First-principles data

Crystal  Case  Functional  Remark  Result
aqueous Mo-O scission with HF₂⁻ as the etching species (MoO₂(OH)-OMoO₂OH cluster for MoO₃)  explicit solvation +1 H₂O, etchant 1 mol·L⁻¹, initial binding of the incoming group at the metal  ωB97M-V/C-PCM//B3LYP-D4  this method missed its lab check; the metal has fewer neighbors than in many solids, so may react far more easily than its film; the metal may hold too few waters; with so few waters the barrier may be far off; ωB97M-V's barriers on metals are below measured ones; forms with a further bridge, which can be much lower, were left out  overall free-energy barrier ΔG‡ (25 °C, largest climb from the reactants or any earlier minimum) 31.7 kJ/mol; log10(k_Eyring/s⁻¹) per bond at 25 °C with 1 mol/L etchant 7.2
aqueous-phase acidic Si–Br hydrolysis with H₃O⁺ in a Si(SiH₃)₃–Br cluster representing silicon after halogen etching  4 additional explicit H₂O, etchant at 1 mol L⁻¹, associative reaction path  r2SCAN-D4/SMD//B3LYP-D4  this method missed its lab check; rough, as its top isn't a saddle; probably too high, as the hydronium must stay beside the bond  overall free-energy barrier ΔG‡ (25 °C, largest climb from the reactants or any earlier minimum) 53.4 kJ/mol; log10(k_Eyring/s⁻¹) per bond at 25 °C with 1 mol/L etchant 3.4
NH₃-assisted hydrolysis of the Si–H bond of the silicon cluster model Si(SiH₃)₂(OH)-H in aqueous solution  3 additional explicit H₂O, etchant at 1 mol L⁻¹, associative reaction path  PBE0-D3(BJ)/SMD//B3LYP-D4  this method missed its lab check; rough, as its top isn't a saddle  overall free-energy barrier ΔG‡ (25 °C, largest climb from the reactants or any earlier minimum) 67.1 kJ/mol; log10(k_Eyring/s⁻¹) per bond at 25 °C with 1 mol/L etchant 1.0
the aqueous cleavage of the Si-O bond of Si(CH2CH2CF3)(OH)2-OSiH3 (a cluster model of a low-k film or a silane's monolayer) by OH⁻  3 further explicit waters, etchant at 1 mol/L, associative path  ωB97M-V/C-PCM//B3LYP-D4  this method missed its lab check  overall free-energy barrier ΔG‡ (25 °C, largest climb from the reactants or any earlier minimum) 49.2 kJ/mol; log10(k_Eyring/s⁻¹) per bond at 25 °C with 1 mol/L etchant 4.2
oxidation by aqueous H₂O₂ of the Si–Si bond in silicon modeled as a SiH₂(SiH₃)–SiH₃ cluster  2 extra explicit H2O, [etchant] = 1 M, multistep oxidation pathway  ωB97M-V/SMD//B3LYP-D4  this method missed its lab check  overall free-energy barrier ΔG‡ (25 °C, largest climb from the reactants or any earlier minimum) 118.5 kJ/mol; log10(k_Eyring/s⁻¹) per bond at 25 °C with 1 mol/L etchant -8.0; log10 of the bimolecular Eyring rate constant per bond (L mol⁻¹ s⁻¹, 25 °C, dilute limit) -8.0
HCl-mediated Ge–O bond scission in the SiGe model cluster Ge(SiH₃)₃-OH in water  microsolvated by 3 additional H2O, c(preassociated etchant) = 1 mol/L, associative path  PBE0-D3(BJ)/SMD//B3LYP-D4  this method missed its lab check  overall free-energy barrier ΔG‡ (25 °C, largest climb from the reactants or any earlier minimum) 29.1 kJ/mol; per-bond log10 TST rate (rate in s⁻¹) for 1 M preassociated etchant at T = 25 °C 7.7
aqueous oxidation of the Si-B bond of Si(OH)3-BH3⁻ (a cluster model of boron-doped silicon) by HO2⁻  3 additional explicit water molecules, 1 M etchant, single-step oxidation  PBE0-D3(BJ)/SMD//B3LYP-D4  this method missed its lab check; continuum solvation is poor at so high a charge  overall free-energy barrier ΔG‡ (25 °C, largest climb from the reactants or any earlier minimum) 76.8 kJ/mol; log10(k_Eyring/s⁻¹) per bond at 25 °C with 1 mol/L etchant -0.7
Si(NH₂)F₂-N(SiH₃)₂ + 2 HF reaction in water (Si–N cleavage, silicon nitride cluster model)  3 extra explicit H2O, [preassociated etchant] = 1 M, associative alternative to the lowest-energy path found  LC-ωPBE-D3(BJ)/SMD//B3LYP-D4  this method missed its lab check; rough, as a constrained structure stands in for a saddle; ωB97M-V's Si-N barriers are far below those from measured etch rates  overall free-energy barrier ΔG‡ (25 °C, largest climb from the reactants or any earlier minimum) 43.0 kJ/mol
acid hydrolysis of the Ge–O bond in the GeO₂ cluster model Ge(OH)₃-OGe(OH)₃ by aqueous H₃O⁺  4 additional explicit H₂O, etchant at 1 mol L⁻¹, associative reaction path  r2SCAN-D4/SMD//B3LYP-D4  this method missed its lab check; probably too high, as the hydronium must stay beside the bond  overall free-energy barrier ΔG‡ (25 °C, largest climb from the reactants or any earlier minimum) 37.8 kJ/mol; log10(k_Eyring/s⁻¹) per bond at 25 °C with 1 mol/L etchant 6.2
NH₃-assisted Si-Ge hydrolysis step in aqueous etching of SiGe (modeled by the SiH(GeH₃)(OH)-GeH₃ cluster)  3 additional explicit H₂O, etchant at 1 mol L⁻¹, associative reaction path  LC-ωPBE-D3(BJ)/SMD//B3LYP-D4  this method missed its lab check; ωB97M-V's barriers for Ge and SiGe are far above those from measured etch rates  overall free-energy barrier ΔG‡ (25 °C, largest climb from the reactants or any earlier minimum) 54.8 kJ/mol; log10(k_Eyring/s⁻¹) per bond at 25 °C with 1 mol/L etchant 3.2
aqueous In-O scission with HF₂⁻ as the etching species (In(OH)F(H₂O)-OIn(OH)₂(H₂O) cluster for In₂O₃)  1 M etchant, 3 extra explicit solvent waters, competing path to the lowest found, bond from metal to incoming group forms first  LC-ωPBE-D3(BJ)/SMD//B3LYP-D4  this method missed its lab check; the metal has fewer neighbors than in many solids, so may react far more easily than its film; the metal may hold too few waters; ωB97M-V's barriers on metals are below measured ones; forms with a further bridge, which can be much lower, were left out  overall free-energy barrier ΔG‡ (25 °C, largest climb from the reactants or any earlier minimum) 44.8 kJ/mol
Si–O bond hydrolysis of Si(OH)₃-OH in water  alternative associative route rather than the lowest found, in neat water with 4 additional explicit waters  PBE0-D3(BJ)/SMD//B3LYP-D4  this method missed its lab check  overall free-energy barrier ΔG‡ (25 °C, largest climb from the reactants or any earlier minimum) 82.4 kJ/mol
Ge–Ge bond oxidation in Ge(OH)₂F-GeH₃ (a germanium cluster model) by H₂O₂ in aqueous solution  pathway other than the lowest located, oxidation via two or more elementary steps, 3 additional waters treated explicitly, 1 molar etchant  ωB97M-V/C-PCM//B3LYP-D4  this method missed its lab check; ωB97M-V's barriers for Ge and SiGe are far above those from measured etch rates  overall free-energy barrier ΔG‡ (25 °C, largest climb from the reactants or any earlier minimum) 112.6 kJ/mol
OH⁻-mediated Si–Si scission of SiF₃-Si(GeH₃)₃ (a cluster representing SiGe) in aqueous medium  plus 3 explicit H2O, etchant conc. 1 M, proceeding associatively on a path other than the lowest found  PBE0-D3(BJ)/SMD//B3LYP-D4  this method missed its lab check  overall free-energy barrier ΔG‡ (25 °C, largest climb from the reactants or any earlier minimum) 45.7 kJ/mol
oxidation of the Zn–Te bond in the ZnTe cluster model Zn(OH)(H₂O)₂-TeH by H₂O₂ in aqueous solution  3 extra explicit H2O, [etchant] = 1 M, one-step oxidation, not the lowest path found  ωB97M-V/C-PCM//B3LYP-D4  this method missed its lab check; probably too high, as this functional overestimates saddles with a long O-O bond; the metal has fewer neighbors than in many solids, so may react far more easily than its film; the metal may hold too few waters; ωB97M-V's barriers on metals are below measured ones  overall free-energy barrier ΔG‡ (25 °C, largest climb from the reactants or any earlier minimum) 108.2 kJ/mol
the aqueous oxidation of the Si-H bond of SiH2(GeH3)-H (a cluster model of SiGe) by peracetic acid with HF  3 further explicit waters, etchant at 1 mol/L, its parts already together, multistep oxidation  ωB97M-V/C-PCM//B3LYP-D4  this method missed its lab check  overall free-energy barrier ΔG‡ (25 °C, largest climb from the reactants or any earlier minimum) 146.8 kJ/mol; per-bond log10 TST rate (rate in s⁻¹) for 1 M preassociated etchant at T = 25 °C -12.9